Relaxed structures from a DFT study of interstitial O near the interface of amorphous Al2O3 on amorphous In3GaZn2O8

They can include metastable forms and reference structures, such as a clean host or a free molecule. Learned potentials proposed many of the starting structures, and made any amorphous part.

A periodic cell (Al52Ga10In30O159Zn20, charge -1, net moment 1 μB), relaxed in HSE06:
271
Lattice="11 0 0 0 11 0 0 0 26.1985" pbc="T T T"
O 0.261 10.053 0.223
O 10.232 4.743 0.298
O 5.407 7.144 0.322
O 7.496 9.427 0.285
In 8.349 3.573 0.366
Zn 6.841 0.219 0.744
Zn 3.574 0.376 0.712
In 2.753 3.727 0.76
Ga 5.829 5.279 0.827
O 5.907 3.223 1.074
O 7.672 5.349 1.054
In 3.443 7.461 1.059
O 1.283 7.718 1.098
In 9.347 9.053 1.1
O 3.988 5.255 1.433
Zn 0.097 2.508 1.576
In 0.109 6.077 1.564
O 9.226 2.337 1.74
O 3.25 9.743 1.708
Zn 1.331 9.753 1.925
O 3.328 2.014 1.96
O 1.123 4.059 2.269
O 9.485 7.369 2.401
O 5.883 0.146 2.46
O 0.87 0.832 2.571
O 8.875 10.456 2.616
In 5.42 2.168 2.751
Zn 8.179 5.784 2.854
O 3.821 7.432 3.081
O 6.262 5.971 3.182
Zn 4.421 5.275 3.446
Ga 10.347 0.113 3.487
Ga 2.362 1.527 3.498
In 4.256 9.491 3.545
Zn 8.922 2.765 3.566
O 0.259 9.446 3.637
O 0.615 6.542 3.669
O 7.21 1.997 3.954
O 9.429 4.595 3.969
O 4.78 3.469 4.221
Ga 10.219 7.751 4.15
In 7.281 10.759 4.189
In 0.732 4.469 4.315
Zn 2.385 7.115 4.334
O 3.475 0.322 4.355
O 6.071 9.08 4.392
O 10.052 1.49 4.62
O 2.789 5.286 4.807
O 1.794 2.603 4.886
In 6.45 7.094 4.874
O 8.583 7.224 5.07
O 2.977 8.696 5.304
Zn 1.23 9.504 5.386
In 6.361 2.906 5.644
O 8.836 10.194 5.646
O 6.905 5.024 5.836
O 10.884 8.129 5.927
O 6.399 0.572 6.04
Zn 4.379 0.526 6.057
In 8.998 5.01 6.068
In 3.198 3.875 6.175
O 0.132 4.89 6.257
In 9.193 1.063 6.509
Zn 1.217 1.606 6.543
O 5.203 6.986 6.505
O 4.563 2.407 6.654
O 8.177 2.954 6.773
In 8.952 8.458 6.917
O 1.199 10.668 6.887
Zn 0.407 6.595 7.086
In 3.873 8.32 7.203
Zn 5.89 5.445 7.438
O 10.652 2.02 7.52
O 2.158 2.874 7.737
O 9.403 6.431 7.678
O 4.349 10.344 7.651
O 1.798 7.776 7.921
O 7.225 8.784 8.036
In 6.469 10.794 8.035
O 4.197 4.71 8.164
Ga 0.956 9.49 8.245
O 8.395 0.58 8.435
In 4.019 2.563 8.727
O 10.207 9.153 8.813
In 7.809 2.784 8.874
O 5.975 1.736 8.963
O 6.87 4.794 9.025
In 0.403 3.005 9.128
Zn 8.674 5.598 9.278
O 4.363 8.102 9.313
O 9.481 3.841 9.73
Zn 2.286 7.544 9.872
In 6.558 8.185 9.921
O 1.838 9.676 9.863
In 3.979 10.156 9.908
O 3.263 1.103 10.014
In 4.825 5.198 10.126
In 9.27 0.103 10.232
O 6.095 10.219 10.225
O 10.881 1.326 10.38
O 1.824 3.761 10.417
O 8.507 7.21 10.428
Ga 10.155 8.066 10.367
Zn 1.52 0.442 10.712
O 0.532 6.934 10.669
O 4.622 3.256 10.767
O 7.982 1.693 10.922
Zn 5.978 1.677 10.964
O 3.207 6.323 11.091
O 6.003 6.535 11.165
O 9.838 9.527 11.543
Ga 2.982 2.788 11.597
In 9.238 2.979 11.895
In 1.422 5.33 11.872
O 3.71 9.562 12.053
Zn 7.857 6.409 12.164
In 4.469 7.511 12.315
O 2.098 1.332 12.352
O 10.854 4.005 12.454
O 7.954 4.547 12.627
O 5.329 1.244 12.716
O 6.218 8.574 12.721
Zn 5.51 10.359 12.818
O 2.897 4.121 12.87
O 10.03 1.427 13.342
Ga 9.908 8.975 13.328
O 8.674 7.596 13.516
Ga 0.848 1.455 13.654
In 2.453 9.463 13.699
O 0.611 8.4 13.758
O 0.872 5.696 14.005
O 3.397 7.537 14.028
Ga 5.887 2.052 14.24
Al 10.966 4.232 14.18
O 5.666 3.895 14.259
Al 7.508 4.211 14.299
Zn 3.82 4.461 14.425
O 7.696 2.417 14.478
In 7.107 8.525 14.605
O 1.337 10.963 14.612
O 6.349 10.476 14.686
O 0.959 2.909 14.767
O 9.408 9.942 14.842
Al 0.735 7.101 14.964
O 9.449 4.495 15.054
In 9.136 1.092 15.238
O 7.268 5.684 15.371
O 3.046 9.378 15.754
O 4.028 5.769 15.94
O 10.187 7.26 15.863
Al 3.616 7.627 15.883
O 5.604 7.663 15.941
O 5.233 1.576 15.956
Al 8.956 5.973 15.958
O 1.903 6.882 16.227
Al 6.139 0.069 16.31
O 3.002 3.543 16.333
Al 9.746 8.963 16.321
Al 1.808 10.526 16.323
Al 5.75 5.841 16.405
Al 1.228 2.665 16.537
O 8.055 8.461 16.616
O 10.391 2.082 16.684
O 7.822 0.398 16.795
Al 2.368 5.218 16.763
O 2.032 1.156 16.911
Al 4.514 2.853 17.005
O 0.263 9.706 16.965
O 0.651 4.341 17.06
O 5.713 4.169 17.238
Al 9.767 3.596 17.379
O 5.471 9.835 17.357
O 8.879 5.173 17.532
Al 6.5 8.273 17.479
O 8.033 2.886 17.773
O 3.841 7.75 17.895
O 6.605 6.394 17.962
Al 7.261 4.451 18.09
O 2.538 10.255 18.2
Al 7.868 1.246 18.346
Al 4.058 9.428 18.327
O 4.148 2.016 18.486
O 2.533 5.343 18.519
Al 0.826 9.614 18.711
Al 2.484 1.136 18.76
O 1.399 2.608 18.831
O 6.415 0.636 19.139
Al 1.076 4.401 19.111
Al 2.765 6.988 19.078
O 10.162 3.51 19.167
O 1.34 8 19.229
O 6.785 8.553 19.216
O 9.285 0.899 19.348
O 10.14 9.097 19.292
O 10.991 5.774 19.428
O 0.743 0.247 19.54
Al 10.836 1.878 19.527
Al 7.167 6.854 19.676
O 7.505 4.68 19.84
Al 9.398 5.048 19.939
Al 10.629 7.443 19.916
Al 5 1.501 19.992
O 8.873 6.812 20.025
O 4.475 9.511 20.048
Al 9.409 10.366 20.241
Al 6.267 9.968 20.279
O 3.269 0.881 20.446
O 3.465 6.758 20.692
O 5.944 6.326 20.85
O 5.844 2.83 20.945
O 1.737 4.356 20.959
O 7.892 10.211 21.015
Al 6.189 4.582 21.227
O 0.339 1.942 21.275
O 5.535 0.366 21.39
Al 0.861 0.235 21.456
O 1.912 9.83 21.485
Al 3.676 10.375 21.475
O 9.83 4.633 21.609
O 0.083 7.429 21.629
Al 2.881 5.472 21.734
Al 4.888 7.508 21.715
O 10.307 10.457 21.729
O 6.13 8.784 21.922
Al 1.23 3.135 22.135
Al 6.479 1.665 22.253
O 4.285 4.539 22.303
Al 1.605 8.198 22.37
Al 0.056 5.777 22.534
O 3.523 8.504 22.541
O 8.107 2.306 22.633
Al 7.495 9.611 22.619
O 7.163 4.857 22.731
O 1.838 6.37 22.843
Al 8.79 4.113 22.947
O 2.622 2.4 22.986
O 3.876 10.946 23.277
O 0.908 0.413 23.414
O 0.558 4.112 23.4
Al 10.365 10.035 23.422
O 7.015 0.109 23.534
Al 4.056 3.283 23.503
O 5.018 6.782 23.485
O 8.896 8.923 23.455
O 5.474 2.215 23.649
O 9.709 5.915 23.711
Al 2.534 0.857 23.866
O 0.649 8.827 23.852
Al 6.375 5.794 24.024
Al 8.498 1.56 24.23
Al 4.057 8.127 24.171
Al 5.357 10.968 24.265
Al 9.131 7.388 24.38
O 9.275 3.319 24.523
O 9.748 0.332 24.573
O 7.411 7.1 24.723
O 5.346 9.227 24.761
Al 10.988 3.914 25.072
O 6.104 4.54 25.203
O 3.867 3.199 25.271
O 2.749 8.075 25.315
Al 0.434 0.606 25.368
O 2.25 0.549 25.536
Al 5.656 2.652 25.54
O 7.43 1.858 25.64
Al 0.914 8.419 25.601
Al 6.481 8.248 25.723
O 5.176 0.778 25.84
O 0.395 2.316 25.84
O 1.381 4.928 25.836
O 10.14 7.786 25.773

A periodic cell (Al104Ga20In60O317Zn40, charge +1, net moment 1 μB), relaxed in HSE06:
541
Lattice="11 11 0 -11 11 0 0 0 26.1985" pbc="T T T"
O -3.461 9.454 0.214
O 0.33 10.058 0.172
O 0.418 21.115 0.199
O 7.474 9.388 0.306
In -2.661 14.556 0.258
In -2.776 3.509 0.406
In 2.507 3.673 0.606
O 5.517 7.039 0.578
O -5.46 7.173 0.618
In 2.629 14.715 0.642
Zn 3.57 11.346 0.75
Ga -5.489 16.105 0.656
Zn -4.035 11.205 0.829
Zn 6.866 11.173 0.79
Zn -7.385 11.329 0.76
O -1.754 5.154 1.021
Ga -5.258 5.293 1.04
O -5.066 14.188 1.041
O -1.662 16.2 1.007
In 3.43 7.471 1.071
O 1.279 7.72 1.118
In -1.615 9.082 1.057
O 5.984 14.16 1.123
In 3.476 18.474 1.088
O 1.318 18.713 1.14
In -1.664 20.094 1.147
O 3.789 5.176 1.376
In 0.101 6 1.419
O 3.875 16.212 1.411
In 0.237 16.949 1.378
Zn 0.032 2.412 1.629
Zn 0.051 13.419 1.563
O -1.83 2.254 1.719
O -7.721 9.675 1.744
O 3.258 9.696 1.718
O -1.836 13.335 1.678
Zn 1.321 9.713 1.928
O -7.71 13.025 1.909
O 3.302 13.026 1.918
Zn -9.66 9.752 1.952
O 1.036 3.975 2.27
O 1.055 14.976 2.262
O -1.558 7.495 2.394
O -5.143 11.149 2.416
O -4.23 16.51 2.377
O -2.153 10.526 2.529
O 5.858 11.101 2.457
O 0.853 11.808 2.547
O -1.627 18.571 2.543
O 8.868 10.521 2.612
O -10.14 11.812 2.591
O -4.47 5.649 2.748
Zn -2.531 5.717 2.718
In -5.635 13.148 2.731
In 5.365 13.11 2.773
Zn -2.243 16.742 2.773
O -7.085 7.259 3.142
O 3.748 7.338 3.099
O -5.017 16.98 3.289
Zn 3.995 5.168 3.391
Zn 4.14 16.159 3.413
Ga -0.68 11.088 3.471
Ga 10.34 11.095 3.539
Ga -8.648 12.547 3.486
Ga 2.341 12.526 3.472
Zn -2.126 13.703 3.522
Zn -2.128 2.704 3.553
O 0.537 6.487 3.608
In -6.744 9.434 3.587
O 0.241 9.445 3.625
In 4.218 9.426 3.58
O 0.566 17.497 3.599
O 0.289 20.461 3.657
O -3.848 12.985 3.936
O -1.567 4.489 4.032
O 7.161 12.953 3.959
Ga -0.82 7.732 4.104
O -6.216 14.538 4.119
O -1.559 15.475 4.085
O -4.857 8.936 4.168
In -3.754 10.717 4.156
In 7.262 10.718 4.183
O 4.741 14.491 4.17
Ga -0.74 18.781 4.169
In 0.632 4.424 4.314
Zn 2.25 7.119 4.326
O 6.084 8.983 4.316
O -7.506 11.329 4.303
O 3.503 11.329 4.298
In 0.67 15.424 4.314
Zn 2.327 18.088 4.301
O -0.963 1.488 4.643
In -4.57 6.904 4.567
O -0.981 12.468 4.591
O 2.682 16.254 4.826
O 1.776 2.593 4.894
O 2.654 5.277 4.854
O 1.768 13.57 4.879
O -2.472 7.142 4.993
In 6.572 7.159 5.124
O -2.363 18.157 5.146
O -8.028 8.679 5.235
O 2.909 8.694 5.274
Zn 1.149 9.499 5.4
Zn 1.255 20.527 5.396
O -2.2 10.175 5.586
O 8.846 10.164 5.62
In -4.701 13.923 5.602
In 6.309 13.89 5.62
O -4.14 4.992 5.673
O -4.11 16.061 5.806
O -0.185 8.098 5.885
O -0.068 19.114 5.924
Zn -6.68 11.538 6.049
O -4.67 11.511 5.981
Zn 4.341 11.508 6.043
O 6.37 11.51 6.021
In -2.042 4.969 6.068
In -1.991 15.947 6.148
In 3.111 14.881 6.234
In 3.061 3.926 6.291
O 0.116 4.863 6.292
O -5.813 6.945 6.26
O 0.159 15.861 6.288
Zn 1.145 1.606 6.531
O 5.073 6.911 6.475
In -1.842 12.048 6.477
In 9.145 12.046 6.513
Zn 1.162 12.59 6.527
O -6.5 13.443 6.592
O 4.519 13.393 6.607
O -2.905 13.941 6.747
O -2.894 2.947 6.767
In -2.143 8.402 6.822
O -9.816 10.674 6.894
O 1.109 10.66 6.893
In -1.976 19.449 6.955
Zn 0.345 6.585 7.08
In -7.079 8.255 7.133
Zn 0.431 17.563 7.096
In 3.791 8.295 7.191
Zn -5.137 5.471 7.305
O -0.416 13.106 7.442
Zn -5.177 16.389 7.427
O -0.416 2.054 7.504
O -1.67 6.414 7.638
O -6.68 10.293 7.599
O 4.313 10.309 7.616
O -1.573 17.393 7.712
O 2.109 2.812 7.78
O 2.134 13.799 7.757
O 1.734 7.77 7.902
O 7.173 8.686 7.898
O 1.833 18.758 7.88
O -3.827 8.745 7.973
In 6.451 10.739 8.009
In -4.558 10.757 7.988
O 4.166 15.712 8.065
O 4.132 4.678 8.164
Ga 0.974 20.463 8.228
Ga 0.899 9.485 8.263
O 8.372 11.523 8.431
O -2.633 11.556 8.388
In -7.001 13.504 8.711
In 4.015 13.525 8.699
O -0.843 9.149 8.829
O -0.781 20.102 8.769
O -4.183 4.82 8.914
O -5.053 12.697 8.919
O 5.961 12.705 8.942
In -3.222 13.748 8.859
In 7.77 13.779 8.863
O -4.171 15.773 8.995
In 0.351 2.99 9.141
In 0.366 13.984 9.11
O -6.595 8.02 9.226
Zn -2.375 5.592 9.258
O 4.327 8.059 9.272
Zn -2.352 16.563 9.293
O -1.578 3.839 9.736
O -1.563 14.804 9.723
In 6.533 8.108 9.816
Zn 2.253 18.509 9.837
Zn 2.249 7.527 9.864
In -4.44 8.148 9.882
O -9.165 9.619 9.854
O 1.834 9.65 9.85
In -7.026 10.08 9.864
In 3.982 10.116 9.891
O -7.733 12.022 9.966
O 3.299 12.069 10.009
In 4.793 16.225 10.029
In 4.776 5.165 10.135
O 6.112 10.136 10.141
O -4.914 10.18 10.179
In -1.737 11.065 10.187
O -0.126 1.285 10.348
In 9.224 11.114 10.262
O -0.108 12.263 10.286
Ga -0.869 19.046 10.341
O 1.773 3.76 10.423
O -2.516 7.191 10.419
Ga -0.871 8.054 10.374
O 1.794 14.761 10.383
O -2.524 18.202 10.398
O 0.501 17.905 10.639
O 0.504 6.918 10.668
Zn -9.474 11.418 10.668
Zn 1.539 11.43 10.683
O -6.416 14.21 10.739
O 4.598 14.28 10.706
Zn -5.048 12.594 10.924
O -3.034 12.654 10.885
Zn 5.934 12.701 10.948
O 7.946 12.71 10.915
O 3.187 17.316 11.047
O 3.179 6.314 11.086
O -5.011 6.502 11.132
O 5.976 6.519 11.13
O -1.181 9.514 11.545
O -1.176 20.511 11.513
Ga -8.054 13.799 11.589
Ga 2.964 13.807 11.558
In 1.393 16.32 11.843
In -1.808 2.996 11.917
In 1.386 5.329 11.882
In -1.815 13.966 11.887
O -7.275 9.518 12.016
O 3.716 9.553 12.031
Zn -3.171 6.422 12.171
Zn -3.175 17.423 12.151
In -6.529 7.466 12.293
In 4.463 7.502 12.295
O -8.912 12.326 12.312
O 2.089 12.348 12.312
O -0.171 14.98 12.421
O -0.184 4.012 12.482
O -3.076 15.551 12.599
O -3.054 4.566 12.666
O -4.779 8.525 12.724
O 6.204 8.552 12.738
O -5.654 12.199 12.697
O 5.338 12.226 12.701
Zn -5.487 10.314 12.814
Zn 5.505 10.34 12.831
O 2.887 15.129 12.838
O 2.884 4.129 12.856
O -0.989 1.406 13.308
Ga -1.094 8.971 13.326
O -0.983 12.406 13.303
Ga -1.095 19.965 13.302
O -2.315 7.581 13.528
O -2.326 18.589 13.5
Ga 0.832 1.441 13.61
Ga 0.834 12.454 13.605
In -8.548 9.435 13.65
In 2.447 9.45 13.67
O 0.607 19.382 13.73
O 0.608 8.388 13.759
O 0.877 5.673 14.043
O 3.392 7.536 14.013
O 0.862 16.675 13.989
O 3.393 18.513 14.003
Al -0.06 15.219 14.143
Al -0.045 4.218 14.211
Ga -5.097 13.035 14.203
Ga 5.896 13.03 14.227
O -5.325 14.876 14.247
Al -3.512 4.207 14.325
O 5.662 14.874 14.272
Al -3.486 15.215 14.283
Zn 3.844 4.463 14.386
O -3.291 13.413 14.446
Zn 3.828 15.464 14.38
O 7.703 13.414 14.472
In -3.886 8.5 14.606
In 7.115 8.517 14.602
O -9.665 10.942 14.555
O 1.342 10.967 14.569
O -4.647 10.443 14.687
O 6.353 10.471 14.693
O 0.923 13.894 14.744
O 0.94 2.871 14.754
O -1.588 9.939 14.842
O 9.411 9.935 14.819
Al 0.728 18.086 14.938
Al 0.735 7.097 14.973
O -1.576 15.498 15.005
O -1.536 4.462 15.148
In -1.859 12.086 15.211
In 9.143 12.08 15.22
O -3.722 5.68 15.396
O -3.734 16.696 15.358
O -7.95 9.367 15.717
O 3.054 9.387 15.734
Al -7.378 7.619 15.847
O -0.814 18.253 15.849
O 4.043 5.771 15.906
O -0.804 7.26 15.885
Al 3.629 7.636 15.857
O -5.39 7.666 15.947
O 5.611 7.683 15.95
O -5.741 12.569 15.928
O 5.242 12.571 15.947
O 4.034 16.761 15.91
Al -2.039 16.958 15.939
Al -2.04 5.979 16
O 1.917 6.886 16.232
O 1.901 17.867 16.204
O 3.015 3.526 16.281
Al -1.247 8.968 16.321
Al -9.189 10.515 16.254
Al 1.813 10.535 16.27
Al -4.851 11.058 16.297
Al 6.149 11.07 16.312
O 2.996 14.525 16.285
Al -1.247 19.96 16.297
Al -5.253 5.847 16.41
Al 5.759 5.858 16.396
Al 1.228 2.636 16.521
Al 1.208 13.646 16.503
O -2.933 8.459 16.629
O 8.066 8.484 16.619
O -0.612 2.058 16.694
Al 2.377 5.193 16.691
O -0.627 13.071 16.69
Al 2.363 16.19 16.698
O -3.171 11.405 16.791
O 7.83 11.41 16.796
O 0.28 9.73 16.936
O -8.943 12.129 16.866
O 2.041 12.151 16.888
Al -6.455 13.868 16.946
O 0.274 20.717 16.928
O 0.652 4.324 17.025
Al 4.527 13.871 16.963
O 0.633 15.313 17.057
O -5.268 15.186 17.226
O 5.718 15.181 17.24
Al -1.23 3.604 17.341
O -5.509 9.842 17.393
O 5.489 9.853 17.401
Al -1.226 14.581 17.419
Al -4.478 8.266 17.492
Al 6.525 8.282 17.486
O -2.112 16.161 17.518
O -2.114 5.19 17.587
O -2.965 13.892 17.839
O 8.037 13.905 17.804
O -7.164 7.75 17.852
O 3.841 7.761 17.859
O -4.4 6.408 17.973
O -4.38 17.417 17.961
Al -3.748 4.465 18.118
Al -3.733 15.47 18.101
O -8.423 10.255 18.211
O 2.577 10.274 18.223
Al -6.929 9.403 18.326
Al 4.068 9.414 18.334
Al -3.09 12.236 18.341
Al 7.913 12.254 18.34
O 2.536 5.309 18.444
O -6.806 13.024 18.432
O 2.531 16.311 18.446
O 4.19 13.044 18.462
Al 0.821 9.633 18.67
Al -8.47 12.128 18.692
Al 2.533 12.149 18.713
Al 0.818 20.627 18.664
O 1.426 2.581 18.768
O 1.409 13.579 18.819
Al 2.682 6.974 18.927
Al 2.689 17.97 18.938
Al 1.081 4.383 19.053
Al 1.096 15.381 19.086
O 1.306 19.004 19.141
O -0.797 3.512 19.152
O 1.31 8.018 19.162
O -4.204 8.546 19.246
O 6.806 8.564 19.24
O -4.539 11.613 19.158
O 6.461 11.639 19.16
O -0.82 14.505 19.214
O -0.867 9.103 19.258
O -0.857 20.114 19.284
O 0.03 5.775 19.437
O -1.687 11.901 19.372
O 9.32 11.909 19.36
Al -0.121 1.87 19.506
O -10.223 11.222 19.542
O 0.027 16.758 19.48
O 0.761 11.211 19.57
Al -0.125 12.862 19.551
Al -3.808 6.816 19.695
Al -3.795 17.841 19.678
O -3.526 4.758 19.872
Al -1.582 5.058 19.915
Al -0.356 7.453 19.901
Al -5.948 12.548 19.93
O -3.516 15.765 19.859
Al -0.346 18.457 19.909
O -2.096 6.826 20.03
Al 5.063 12.574 19.97
Al -1.578 16.061 19.988
O -2.089 17.827 20.034
O -6.49 9.387 20.122
O 4.51 9.39 20.128
Al -4.64 10.009 20.272
Al 6.359 10.027 20.269
Al -1.53 10.365 20.25
Al 9.466 10.383 20.26
O -7.656 11.892 20.384
O 3.327 11.912 20.403
O 3.412 6.805 20.522
O 3.423 17.798 20.528
O 1.819 4.324 20.879
O -5.085 6.41 20.882
O 5.915 6.428 20.851
O -5.119 13.868 20.91
O 1.849 15.321 20.88
O 5.903 13.85 20.977
O -3.043 10.213 21.054
O 7.949 10.241 21.051
O 0.441 1.924 21.246
Al -6.201 7.786 21.272
Al 4.803 7.803 21.261
O 0.426 12.91 21.289
Al -4.889 15.673 21.255
Al 6.121 15.652 21.32
Al -10.065 11.213 21.443
O -5.439 11.393 21.377
O 5.541 11.389 21.376
O -8.949 9.845 21.539
Al -7.236 10.487 21.46
Al 3.778 10.519 21.468
Al 0.937 11.192 21.464
O -1.191 4.652 21.606
Al 2.923 5.513 21.602
O 0.133 7.437 21.615
O 2.073 9.832 21.554
Al 2.935 16.516 21.628
O 0.149 18.461 21.61
O -0.604 10.4 21.728
O 10.389 10.45 21.74
O -1.216 15.665 21.685
O -4.869 8.808 21.942
O 6.141 8.813 21.953
Al 1.356 3.116 22.071
Al 1.386 14.108 22.064
O 4.354 4.606 22.174
Al -4.565 12.738 22.223
O 4.344 15.583 22.203
Al 6.496 12.683 22.309
Al 1.692 8.144 22.37
Al 1.671 19.181 22.386
Al 0.085 5.755 22.492
Al 0.118 16.798 22.545
O 3.607 8.232 22.577
O -7.394 8.293 22.568
Al -3.454 9.516 22.613
Al 7.528 9.602 22.635
O -2.882 13.185 22.7
O 8.156 13.296 22.694
O -3.826 15.81 22.748
O -3.842 4.856 22.835
O 1.864 6.291 22.778
O 1.898 17.341 22.783
Al -2.251 14.93 22.904
Al -2.196 4.11 22.964
O 2.757 13.403 22.991
O -8.241 13.458 22.994
O 0.6 4.044 23.317
O -7.04 10.921 23.264
O 3.948 10.899 23.294
O 0.675 15.077 23.294
O -2.037 8.84 23.413
Al -0.567 9.938 23.403
O 0.988 11.403 23.434
O -9.985 11.454 23.424
Al -0.576 21.038 23.433
O 8.944 8.957 23.474
O 6.978 11.077 23.55
Al -6.862 14.445 23.494
Al 4.131 14.396 23.503
O -3.974 10.979 23.605
O -5.449 13.367 23.643
O 5.573 13.387 23.684
O -1.208 5.857 23.758
O 0.732 8.777 23.842
Al -8.35 11.895 23.845
Al 2.622 11.859 23.872
O -0.987 17.058 23.864
O 0.708 19.839 23.863
O -6.055 6.404 24.103
O 5.009 6.392 24.111
Al -4.414 16.756 24.131
Al -4.498 5.749 24.234
Al -6.924 7.869 24.198
Al 4.11 7.852 24.198
Al -2.656 12.192 24.197
Al -5.634 10.739 24.322
Al 5.38 10.752 24.33
Al 8.556 12.548 24.272
Al -1.8 7.348 24.397
Al -1.743 18.461 24.436
O -1.222 11.234 24.527
O -1.67 14.538 24.55
O -1.683 3.356 24.604
O 9.838 11.359 24.574
O -3.499 7.114 24.81
O 5.341 9.048 24.816
O -5.68 9.057 24.802
O -3.45 18.099 24.799
Al 0.066 14.89 24.906
Al 0.038 3.865 24.952
Al 0.554 0.63 25.346
O 2.778 8.002 25.328
Al 0.476 11.604 25.313
O -6.96 14.448 25.283
O 4.011 14.36 25.288
O 2.769 19.053 25.346
O -4.374 15.547 25.43
O -8.622 11.705 25.53
Al -5.31 13.505 25.526
O -4.41 4.636 25.604
Al 0.967 8.39 25.603
O 2.299 11.676 25.55
O -3.537 12.757 25.622
O 7.44 12.77 25.644
Al 5.67 13.536 25.576
Al 0.975 19.459 25.633
O -0.795 7.774 25.765
Al 6.495 8.129 25.807
Al -4.499 8.199 25.804
O -5.819 11.724 25.787
O 5.166 11.717 25.815
O 0.326 13.319 25.796
O 0.464 2.355 25.867
O 1.101 15.884 25.945
O -0.808 18.902 25.857
O 1 4.945 25.959
